Q: What does r2SCAN+U give for Zn3Cr4(PO4)6 (P-1)?
A: The rigidity modulus is 70.8 GPa, the E is 183 GPa, the Poisson coefficient is 0.29, the D_calc is 4.05 g/cm³, the bulk modulus B is 142 GPa and the universal anisotropic index is 0.47.

Task: estimate the r2SCAN result for La2InN3 (C2/c).
Answer: conduction-band effective mass along b 0.78 m_0, effective electron mass at 26° to the a* axis 0.81 m_0 and electron effective mass along [10−1] 1.2 m_0